Simulation summary

[r2SCAN meta-GGA] Ga3InN2Sb2 (space group R3m), (11-20) facet, 5.7 Å film: ionisation energy = 4.74 eV
[BEEF-vdW] TiNb3C2As2 (space group P3m1): DOS within ~0.2 eV of E_F = 0.288 states/eV per atom
[TASK] MnMg2Cl6, neutral Mg_Cl (next to 2 Mg and 1 Mn) in a sheet, 27-atom cell: total spin moment per cell = 16 Bohr magnetons, maximum local spin moment = 4.679 Bohr magnetons
[HSE06 hybrid DFT] SnAuPd4 (space group C2/m), (100) facet, 8.4 Å film: calculated bandgap energy = 0.00 eV
[DFT (PBEsol)] NiAlSn (space group F-43m), neutral Sn vacancy, 24-atom cell, from the pure elements: formation energy E_f = 2.95 eV
[DFT-LDA] GaInTe2, neutral V_Ga in a sheet, 36-atom cell: calculated widest DOS gap near the Fermi level E_F = 0.704 eV, calculated energy gap between occupied and unoccupied states = 0.000 eV
[TASK] AlZn2AgS4 (space group I-42m), Au_Zn, 1 in 8: total spin moment per cell = 0.992 Bohr magnetons, maximum local spin moment = 0.238 Bohr magnetons
[r²SCAN+D3(BJ)-ATM] niobium(III) oxide (Nb2O3) (space group C2/c): DOS within ~0.2 eV of E_F = 0.232 states/eV per atom
[PET-MAD-S 1.6 (machine-learned potential)] HgAl2Po4 (space group I-4), Br substituting for Po, 1 in 20: energy of substitution = -1.02 eV
[r2SCAN meta-GGA] Sn2PdCo (space group P-3m1): DOS within ~0.2 eV of E_F = 0.524 states/eV per atom, mean Fermi speed = 6.836 10⁵ m/s
[SevenNet-l3i5+D3(BJ) (machine-learned potential)] Ga4KRb3H4 (space group Pm): atomic volume = 22.6 Å3/atom
[HSE06 hybrid DFT] Cd2SrK2O4 (space group C2/m): calculated widest DOS gap near the Fermi level E_F = 2.739 eV, calculated energy gap between occupied and unoccupied states = 2.739 eV